Simulation summary

We ran B3LYP-D4/C-PCM on the second transition state for cleavage of the Ge–Si bond in the SiGe cluster model Ge(OH)3-SiH3 by HF2⁻ in water (3 further explicit waters, etchant at 1 mol/L, associative path; at this point: Ge-Si breaks) and found that its distance between the central Ge and the leaving Si is 3.662 angstrom and its magnitude of the imaginary vibrational frequency is 60 cm^-1.
We ran B3LYP-D4/C-PCM on the fifth transition state in the aqueous oxidation of the Ge-Si bond of Ge(OH)2F-SiH3 (a cluster model of SiGe) by HO2⁻ (3 further explicit waters, etchant at 1 mol/L, multistep oxidation; at this point: Si-O breaks and H transfer) and found that its distance between the central Ge and the leaving Si is 4.517 angstrom and its magnitude of the imaginary vibrational frequency is 579 cm^-1.
We ran B3LYP-D4/C-PCM on the second transition state in the aqueous oxidation of the Ge-Si bond of GeH2(SiH3)-SiH3 (a cluster model of SiGe) by HO2⁻ (2 further explicit waters, etchant at 1 mol/L, multistep oxidation; at this point: Ge-O forms, Ge-Si breaks and O-O breaks) and found that its distance between the central Ge and the leaving Si is 2.587 angstrom, its magnitude of the imaginary vibrational frequency is 351 cm^-1, its forming Ge–O bond distance is 2.680 angstrom and its bond angle between the attacking and departing groups is 39 deg.
When the first intermediate in the aqueous oxidation of the Ge-Si bond of GeH(GeH3)2-SiH3 (a cluster model of SiGe) by HO2⁻ (3 further explicit waters, etchant at 1 mol/L, multistep oxidation; at this point: with the bond whole) is calculated with B3LYP-D4/C-PCM, the distance between the central Ge and the leaving Si is 2.425 angstrom.
When the first transition state (TS1) in the aqueous reaction of H2O with Ge(OH)3-SiH3 (SiGe model cluster, Ge-Si bond cleavage) (3 further explicit waters, in pure water, associative path; at this point: Ge-O forms and 2 H transfers) is calculated with B3LYP-D4/C-PCM, the distance between the central Ge and the leaving Si is 2.400 angstrom, the magnitude of the imaginary vibrational frequency is 746 cm^-1, the forming Ge–O bond distance is 1.990 angstrom and the bond angle between the attacking and departing groups is 90 deg.
We ran B3LYP-D4/C-PCM on the second intermediate in the aqueous cleavage of the Ge-Si bond of GeH(SiH3)F-SiH3 (a cluster model of SiGe) by water (3 further explicit waters, in pure water, associative path; at this point: with the bond broken and a new group on the center) and found that its distance between the central Ge and the leaving Si is 4.198 angstrom, its Ge-O bond length (entering group) is 1.803 angstrom and its angle between the newly formed bond and the leaving-group bond is 46 deg.
When TS2 of the aqueous Ge(SiH3)(OH)2-SiH3 + H2O reaction (Ge–Si cleavage, cluster model of SiGe) (3 further explicit waters, in pure water, associative path; at this point: Ge-Si breaks) is calculated with B3LYP-D4/C-PCM, the distance between the central Ge and the leaving Si is 3.405 angstrom and the magnitude of the imaginary vibrational frequency is 98 cm^-1.
When the first transition state in the aqueous oxidation of the Ge-Si bond of GeH2(OH)-SiH3 (a cluster model of SiGe) by HO2⁻ (3 further explicit waters, etchant at 1 mol/L, multistep oxidation; at this point: Si-O forms and H transfer) is calculated with B3LYP-D4/C-PCM, the distance between the central Ge and the leaving Si is 2.391 angstrom and the magnitude of the imaginary vibrational frequency is 512 cm^-1.
We ran B3LYP-D4/C-PCM on the first intermediate in the aqueous oxidation of the Ge-Si bond of Ge(OH)3-SiH3 (a cluster model of SiGe) by H2O2 (3 further explicit waters, etchant at 1 mol/L, multistep oxidation; at this point: with the bond whole) and found that its distance between the central Ge and the leaving Si is 2.432 angstrom.
We ran B3LYP-D4/C-PCM on the first transition state (TS1) in the aqueous reaction of H2O with Ge(SiH3)F2-SiH3 (SiGe model cluster, Ge-Si bond cleavage) (3 further explicit waters, in pure water, direct path with no adduct; at this point: Ge-O forms, Ge-Si breaks and H transfer) and found that its distance between the central Ge and the leaving Si is 3.696 angstrom, its magnitude of the imaginary vibrational frequency is 43 cm^-1, its forming Ge–O bond distance is 1.790 angstrom and its bond angle between the attacking and departing groups is 62 deg.
We ran B3LYP-D4/C-PCM on the intermediate in the aqueous oxidation of the Ge-Si bond of Ge(SiH3)(OH)2-SiH3 (a cluster model of SiGe) by HO2⁻ (4 further explicit waters, etchant at 1 mol/L, multistep oxidation; at this point: with the bond whole) and found that its distance between the central Ge and the leaving Si is 2.425 angstrom.
When the second intermediate in the aqueous cleavage of the Ge-Si bond of Ge(SiH3)(OH)2-SiH3 (a cluster model of SiGe) by HF2⁻ (3 further explicit waters, etchant at 1 mol/L, associative path; at this point: with the bond broken and a new group on the center) is calculated with B3LYP-D4/C-PCM, the distance between the central Ge and the leaving Si is 3.944 angstrom, the Ge-F bond length (entering group) is 1.791 angstrom and the angle between the newly formed bond and the leaving-group bond is 148 deg.
When the third transition state in the aqueous oxidation of the Ge-Si bond of GeH(GeH3)(SiH3)-SiH3 (a cluster model of SiGe) by HO2⁻ (3 further explicit waters, etchant at 1 mol/L, multistep oxidation; at this point: Ge-O forms and O-O breaks) is calculated with B3LYP-D4/C-PCM, the distance between the central Ge and the leaving Si is 5.212 angstrom, the magnitude of the imaginary vibrational frequency is 432 cm^-1, the forming Ge–O bond distance is 2.873 angstrom and the bond angle between the attacking and departing groups is 15 deg.
We ran B3LYP-D4/C-PCM on the intermediate in the aqueous cleavage of the Ge-Si bond of GeH2(SiH3)-SiH3 (a cluster model of SiGe) by water (3 further explicit waters, in pure water, direct path with no adduct; at this point: with the bond broken and a new group on the center) and found that its distance between the central Ge and the leaving Si is 4.260 angstrom, its Ge-O bond length (entering group) is 1.910 angstrom and its angle between the newly formed bond and the leaving-group bond is 81 deg.
When the third transition state in the aqueous oxidation of the Ge-Si bond of GeH(GeH3)2-SiH3 (a cluster model of SiGe) by HO2⁻ (3 further explicit waters, etchant at 1 mol/L, multistep oxidation; at this point: Ge-O forms and O-O breaks) is calculated with B3LYP-D4/C-PCM, the distance between the central Ge and the leaving Si is 5.147 angstrom, the magnitude of the imaginary vibrational frequency is 381 cm^-1, the forming Ge–O bond distance is 2.758 angstrom and the bond angle between the attacking and departing groups is 14 deg.
When the first transition state in the aqueous oxidation of the Ge-Si bond of GeH2(SiH3)-SiH3 (a cluster model of SiGe) by HO2⁻ (no further explicit waters, etchant at 1 mol/L, multistep oxidation; at this point: Si-O forms) is calculated with B3LYP-D4/C-PCM, the distance between the central Ge and the leaving Si is 2.385 angstrom and the magnitude of the imaginary vibrational frequency is 41 cm^-1.